## ordered RbCd0.5Zn0.5F3 (Fm-3m, No. 225)
CAM-B3LYP results
polycrystalline shear modulus in the Voigt-Reuss-Hill approximation: 31.70 GPa
polycrystalline Young's modulus (Hill): 82.97 GPa
elastic stiffness constant C11: 123.0 GPa
elastic stiffness constant C12: 47.03 GPa
elastic stiffness constant C44: 28.08 GPa
VRH Poisson's ratio: 0.309

## InGaAl4N3P3 (Cm, No. 8)
PET-MAD-S 1.6 (machine-learned potential) results
polycrystalline shear modulus in the Voigt-Reuss-Hill approximation: 64.35 GPa
polycrystalline Young's modulus (Hill): 163.5 GPa
highest Gamma-point phonon wavenumber of the calculated cell: 697.6 cm^-1
energy of mixing ΔE_mix (reference states: Ga2Al4N3P3 and In2Al4N3P3, both in space group Cm): -2.679 meV per atom
VRH Poisson's ratio: 0.270
empirically predicted hardness HV: 9.718 GPa

## ZnSiO3 (C2/m, No. 12)
PET-OMat-S (machine-learned potential) results
polycrystalline shear modulus in the Voigt-Reuss-Hill approximation: 62.65 GPa
polycrystalline Young's modulus (Hill): 166.9 GPa
VRH Poisson's ratio: 0.332
speed of sound (longitudinal, polycrystalline): 7.221 km/s
transverse elastic wave velocity in the polycrystal: 3.620 km/s
θD from elastic constants: 564.4 K

## Zr4NiCu (P4/mmm, No. 123)
MACE-MPA-0 (machine-learned potential) results
polycrystalline shear modulus in the Voigt-Reuss-Hill approximation: 41.61 GPa
polycrystalline Young's modulus (Hill): 111.7 GPa
elastic stiffness constant C11: 184.8 GPa
elastic stiffness constant C12: 80.88 GPa
elastic stiffness constant C13: 102.2 GPa
elastic stiffness constant C33: 131.8 GPa

## Cs2AcLaS3O (Pm, No. 6)
MACE-MPA-0+D3(BJ) (machine-learned potential) results
polycrystalline shear modulus in the Voigt-Reuss-Hill approximation: 16.27 GPa
polycrystalline Young's modulus (Hill): 41.61 GPa
VRH Poisson's ratio: 0.279
speed of sound (longitudinal, polycrystalline): 3.243 km/s
transverse elastic wave velocity in the polycrystal: 1.795 km/s
θD from elastic constants: 190.4 K

## CuPSe (Pnma, No. 62)
PET-MAD-S 1.6 (machine-learned potential) results
polycrystalline shear modulus in the Voigt-Reuss-Hill approximation: 31.70 GPa
polycrystalline Young's modulus (Hill): 82.99 GPa
VRH Poisson's ratio: 0.309
speed of sound (longitudinal, polycrystalline): 4.809 km/s
transverse elastic wave velocity in the polycrystal: 2.528 km/s
θD from elastic constants: 313.4 K

## GaAl5P3As3 (P3m1, No. 156)
PET-OMAD-S (machine-learned potential) results
polycrystalline shear modulus in the Voigt-Reuss-Hill approximation: 38.11 GPa
polycrystalline Young's modulus (Hill): 97.48 GPa
elastic stiffness constant C11: 130.3 GPa
elastic stiffness constant C12: 54.29 GPa
elastic stiffness constant C13: 36.11 GPa
elastic stiffness constant C33: 148.2 GPa

## KInO2 (Pna21, No. 33)
MACE-MPA-0+D3(BJ) (machine-learned potential) results
polycrystalline shear modulus in the Voigt-Reuss-Hill approximation: 19.79 GPa
polycrystalline Young's modulus (Hill): 50.72 GPa
VRH Poisson's ratio: 0.281
speed of sound (longitudinal, polycrystalline): 3.887 km/s
transverse elastic wave velocity in the polycrystal: 2.144 km/s
θD from elastic constants: 271.8 K

## Mg2Zn3Se4Te (R3m)
PET-MAD-S 1.6 (machine-learned potential) results
polycrystalline shear modulus in the Voigt-Reuss-Hill approximation: 22.47 GPa
polycrystalline Young's modulus (Hill): 58.67 GPa
elastic stiffness constant C11: 85.19 GPa
elastic stiffness constant C12: 33.12 GPa
elastic stiffness constant C13: 29.52 GPa
elastic stiffness constant C33: 98.44 GPa

## Cu2CdSiS4 (Pc, No. 7)
PET-OMat-S (machine-learned potential) results
polycrystalline shear modulus in the Voigt-Reuss-Hill approximation: 28.20 GPa
polycrystalline Young's modulus (Hill): 74.68 GPa
VRH Poisson's ratio: 0.324
speed of sound (longitudinal, polycrystalline): 5.083 km/s
transverse elastic wave velocity in the polycrystal: 2.593 km/s
θD from elastic constants: 320.9 K

## MoAlSi (Fdd2, No. 43)
PET-OMAD-S (machine-learned potential) results
polycrystalline shear modulus in the Voigt-Reuss-Hill approximation: 114.9 GPa
polycrystalline Young's modulus (Hill): 282.1 GPa
VRH Poisson's ratio: 0.227
speed of sound (longitudinal, polycrystalline): 7.390 km/s
transverse elastic wave velocity in the polycrystal: 4.390 km/s
θD from elastic constants: 600.2 K

## BaCa2Sb2 (P-3m1, No. 164)
PET-OMAD-S (machine-learned potential) results
polycrystalline shear modulus in the Voigt-Reuss-Hill approximation: 16.59 GPa
polycrystalline Young's modulus (Hill): 42.26 GPa
elastic stiffness constant C11: 54.83 GPa
elastic stiffness constant C12: 23.41 GPa
elastic stiffness constant C13: 23.49 GPa
elastic stiffness constant C33: 35.84 GPa